Calculated properties

According to r²SCAN, the neutral point defect V_Mg in MgScGaO4 [Imma, orthorhombic] (supercell of 28 atoms) has a net magnetic moment of the simulation cell (spin only) of 2.001 μB and a largest local spin magnetic moment μ_spin of 0.431 μB. According to PBEsol, Hf3Zr3CN5 [P31m] has a formation enthalpy of -1.8 eV/atom. At the revPBE+D3(BJ) level, the point defect N_O (site 4 of 6) in Mg3GaAlO6 [R3m, rhombohedral] (1 in every 24 substituted) (remark: doubtful: it includes the strain energy of another functional's geometry) shows a substitutional energy of 4.1 eV. According to PBEsol, the point defect Mn_Si (next to 2 Ge and 2 Si) in Si2GeSn [Pmm2, orthorhombic] (1 in every 16 substituted) has a lattice parameter a of 4.055 Å, a unit-cell parameter b of 4.114 Å, a lattice parameter c of 5.735 Å, an average distance from the dopant site to its 4 nearest neighbors of 2.398 Å and a volumetric strain based on volume per atom of -0.079 %. According to PBE, a neutral Ga-on-P antisite (site 2 of 6) in InGa4AlP6 [P1] (24-atom cell) has a computed max. energy gap near E_F of 0.425 eV and a computed E_LUMO − E_HOMO of 0.000 eV. As measured, IrO2 (P42/mnm) has a formation enthalpy of -242.7 kJ/mol (298.15 K). According to PBE, rutile-type IrO2 (remark: doubtful: it includes the strain energy of another functional's geometry) has a formation enthalpy of -0.8 eV/atom. According to PET-MAD-S 1.6 (machine-learned potential), the neutral point defect V_P (site 1 of 2) in In4P3As [Amm2, orthorhombic] (32 atoms per supercell, pure elements as reference) has a defect formation energy of 2.5 eV. According to MACE-MPA-0 (machine-learned potential), Ge2SnSiO8 [Immm, orthorhombic] has a speed of sound (shear waves, polycrystal) of 4.449 km/s and a Debye temperature (elastic) of 683.4 K. At the LDA level, HfSi2N4 [I-42d, tetragonal] (remark: doubtful: it includes the strain energy of another functional's geometry) shows a formation enthalpy of -1.4 eV/atom. According to vdW-DF, CoIrSi4 (101) [P4/mmm, tetragonal] (9.6 Å thick) has a computed band gap of 0.0 eV. According to r²SCAN, IrPtNi2Si4 [Pm, monoclinic] has a density of electronic states g(E) within roughly 0.4 eV on either side of the Fermi level of 0.241 states/eV per atom. At the PBE level, the neutral point defect B_i in Hf4Al2CN [P-3m1, trigonal] (supercell of 32 atoms) shows a maximum change in position of a host atom of 0.274 Å.